First-principles data

Compound; Space group; Case; Functional; Remark; Result
an interstitial O2 molecule in amorphous In-Ga-Zn oxide (In:Ga:Zn = 3:2:1); -; at a site beside a void where it rests at charge 0 as a triplet O2 molecule, with O bonded to Zn at 2.36 Å, and O bonded to no metal, Fermi level at the conduction band minimum, against O2 gas; DD-PBE0; "a learned potential made the glass; not checked against measurements, and a related check on crystals missed; without dispersion; one site in one model"; "formation energy at charge 0 1.28 eV; formation energy at charge -1 0.32 eV; formation energy at charge -2 -0.55 eV"
COOH coadsorbed with EtCp on Ru(0001) (EtCp preadsorbed at 1.9 nm⁻²); -; cell cross-section 1.59 nm^2; RPBE//rev-vdW-DF2; the same calculation in rev-vdW-DF2 missed its lab check on clean surfaces; E_form (ref. H2O(g), CH4(g), H2(g)) 2.17 eV
Al(CH3CH(CH2)CH3)(N(CH3)2) adsorbed on Al-terminated γ-TiAl(110); -; -; r2SCAN+rVV10//rev-vdW-DF2; "the same calculation in rev-vdW-DF2 missed its lab check; the slab's lower magnetic state isn't used"; formation energy relative to Al(s), CH4(g), NH3(g) and H2(g) 2.65 eV
CH2C(CH)CH2 adsorbed on N-terminated ε-TaN(10-11); -; -; RPBE//rev-vdW-DF2; the same calculation in rev-vdW-DF2 missed its lab check; formation energy (reference species: CH4(g), H2(g)) 4.07 eV
interstitial O2 in amorphous InGaZnO_x (In:Ga:Zn = 4:2:3); -; at a site beside a void where it rests at charge 0 as a triplet O2 molecule, with O bonded to In at 2.51 Å, In at 2.64 Å, and O bonded to no metal, Fermi level at the conduction band minimum, against O2 gas; r2SCAN; "a learned potential made the glass; not checked against measurements, and a related check on crystals missed; without dispersion; one site in one model"; "formation energy at charge 0 1.32 eV; formation energy at charge -1 0.84 eV; formation energy at charge -2 0.83 eV"
interstitial O in amorphous In-Zn-O with an In/Zn atomic ratio of 2/1; -; at a site where it rests at charge 0 as a peroxide ion, with O bonded to In at 2.18 Å, In at 2.28 Å, In at 2.38 Å, In at 2.59 Å, and O bonded to In at 2.23 Å, In at 2.33 Å, In at 2.49 Å, Fermi level at the conduction band minimum, against ½O2; HSE06; "a learned potential made the glass; not checked against measurements, and a related check on crystals missed; one site in one model"; "formation energy at charge 0 1.08 eV; formation energy at charge -2 -0.25 eV"
adsorbed CHCHCCCHCHCC on Al/Ir-terminated IrAl(110); -; -; optB88-vdW//rev-vdW-DF2; the same calculation in rev-vdW-DF2 missed its lab check; formation energy (reference species: CH4(g), H2(g)) 10.27 eV
adsorbed TiNI3 on N/Ti-terminated TiN(100); -; -; optB88-vdW//rev-vdW-DF2; the same calculation in rev-vdW-DF2 missed its lab check; formation energy relative to Ti(s), HI(g), NH3(g) and H2(g) -7.07 eV
Cl on O's site in amorphous InGaZnO4 of low density (4.75 g/cm³); -; mean over sites, Fermi level at the conduction band minimum, against ½Cl2 and ½O2; HSE06; "a learned potential made the glass; not checked against measurements; some of its traps are shallow in r2SCAN, and may ionise in a larger cell"; formation energy at charge -1 1.70 eV
O at an interstitial site in amorphous In-Ga-Zn oxide (In:Ga:Zn = 3:1:1 at. ratio); -; at a site where it rests at charge 0 as a peroxide ion, with O bonded to In at 2.19 Å, In at 2.24 Å, and O bonded to Zn at 2.05 Å, In at 2.21 Å, In at 2.22 Å, Fermi level at the conduction band minimum, against ½O2; HSE06; "a learned potential made the glass; not checked against measurements, and a related check on crystals missed; one site in one model"; "formation energy at charge 0 1.01 eV; formation energy at charge -2 -0.17 eV"
CH2CHCC/Mo(111); -; -; r2SCAN+rVV10//rev-vdW-DF2; the same calculation in rev-vdW-DF2 missed its lab check; formation energy (reference species: CH4(g), H2(g)) 3.26 eV
SiI2N(C(CH3)(NCH3))(CH3) adsorbed on Ni/Si-terminated NiSi(111); -; -; optB88-vdW//rev-vdW-DF2; "the same calculation in rev-vdW-DF2 missed its lab check; some starts fell apart, so it may be short-lived"; formation energy relative to CH4(g), NH3(g), SiH4(g), HI(g) and H2(g) -0.23 eV
CH3NH(ads) on HfSi(210) (Si-term., b < c < a); -; -; optB88-vdW//rev-vdW-DF2; the same calculation in rev-vdW-DF2 missed its lab check; E_form (ref. CH4(g), NH3(g), H2(g)) 0.10 eV
BH/Rh(211); -; -; rev-vdW-DF2; this method missed its lab check; formation energy (reference species: BH3(g), H2(g)) -2.41 eV
CH3CH(CH2)OH/W(110); -; -; r2SCAN+rVV10//rev-vdW-DF2; the same calculation in rev-vdW-DF2 missed its lab check; E_form (ref. CH4(g), H2O(g), H2(g)) 1.30 eV
F_O in a-In2O3; -; O site, originally CN = 3 with r(O–In) = 2.09, 2.10, 2.17 Å, E_C − E_F = 0, w.r.t. ½F2 and ½O2; r2SCAN; "a learned potential made the glass; not checked against measurements; one site in one model; in a larger cell the conduction band may take its electrons"; formation energy at charge -1 0.94 eV
N_O in amorphous In-Ga-Zn-O (In:Ga:Zn = 2:1:3); -; parent site O, CN = 3: Ga 1.89 Å, In 2.09 Å, In 2.19 Å, Fermi level: CBM, references: ½N2, ½O2; HSE06; "a learned potential made the glass; not checked against measurements, and a related check on crystals missed; one site in one model; may include the glass's own relaxation"; "formation energy at charge +1 4.77 eV; formation energy at charge -1 4.16 eV"
Al(C2H5)2Cp adsorbed on Al-terminated Al3Ta(110); -; -; RPBE//rev-vdW-DF2; "the same calculation in rev-vdW-DF2 missed its lab check; some starts fell apart, so it may be short-lived"; "formation energy (against Al(C2H5)2Cp(g)) 0.39 eV; formation energy w.r.t. Al(s) + CH4(g) + H2(g) 10.13 eV"
pentatitanium trisilicide; P6_3/mcm, no. 193; v_Ti^×, element-rich limits at μ_i = μ_i(pure element) or where a vacancy formation energy reaches zero, other compounds neglected; r2SCAN; not checked against measurements; "formation energy under Ti-rich conditions 2.87 eV; formation energy under Si-rich conditions 1.56 eV"
F at an interstitial site in amorphous In-Ga-Zn oxide (In:Ga:Zn = 10:1:1 at. ratio); -; at a site where it rests at charge -1 as a fluoride ion, with F bonded to In at 2.24 Å, Zn at 2.40 Å, In at 2.51 Å, In at 2.64 Å, Fermi level at the conduction band minimum, against ½F2; HSE06 (relaxed in HSE06); "a learned potential made the glass; not checked against measurements; one site in one model"; formation energy at charge -1 -3.17 eV
CH3C(C)OH adsorbed on Ir(111); -; -; rev-vdW-DF2; this method missed its lab check; E_form (ref. CH4(g), H2O(g), H2(g)) 2.11 eV
adsorbed CHCHCHCHC on Al/Ni-terminated NiAl(110); -; -; rev-vdW-DF2; this method missed its lab check; formation energy (reference species: CH4(g), H2(g)) 6.27 eV
CoCp adsorbed on Co/Si-terminated CoSi2(110); -; -; rev-vdW-DF2; this method missed its lab check; formation energy w.r.t. Co(s) + CH4(g) + H2(g) 4.14 eV
V_O near the a-Al2O3/a-InGaZnO4 interface; -; a-Al2O3 side, 1.4 Å from interface 2, site with 3 Al nearest neighbors, Fermi level at the valence band maximum of a-InGaZnO4, O2 molecule reference; HISS; "one site in one model; a nearby site is lower; a lower state of another sort isn't counted; not converged with the cell's size; a lower structure may be missing; not checked against measurements"; formation energy of the defect with charge q = +2 -1.32 eV